DFT (PBE) run on Ru-Ir compound RuIr in P-6m2, (11-20) surface plane, 8.1 Å thick film finished: near-Fermi-level density of states (DOS, window half-width ≈ 0.2 eV) = 1.508 states/eV per atom
DFT (PBEsol) run on CdHg2ZnS4 (cadmium mercury zinc sulfide) in Amm2, neutral Cu at an interstitial site (Cu(i)), supercell size: 32 atoms finished: max. displacement of host atoms = 1.008 Å
LAK run on boron phosphide in P-6m2, two-dimensional crystal, 2-layer-thick film (remark: doubtful) finished: VBM depth below vacuum = 5.43 eV
r2SCAN meta-GGA run on titanium monosilicide(0 1 0) in Cmmm, 8.2 Å thick film finished: work function Φ = 3.54 eV
SevenNet-0 (machine-learned potential) run on TiSeS, two-dimensional crystal (remark: doubtful: the cell and its end members may not have kept one structure) finished: mixing enthalpy ΔH_mix with respect to TiS2 and TiSe2 in the same 2D structure = -12.32 meV/atom
DFT (PBEsol) run on VNbO4 in F222 finished: near-Fermi-level density of states (DOS, window half-width ≈ 0.4 eV) = 0.525 states/eV per atom, spin polarization near the Fermi level = 86.91 %, highest spin moment of any atom = 1.643 μ_B
DFT (PBEsol) run on barium iron niobate in P4/mmm, neutral native Fe interstitial (Fe(i)), pure-element reservoirs, 30-atom supercell (remark: not the ground state; doubtful) finished: formation energy E_f = 4.05 eV
PET-MAD-S 1.6 (machine-learned potential) run on LaSbTe(1 0 0) in P4/nmm, 6.5 Å thick film finished: E_surf = 0.95 J/m²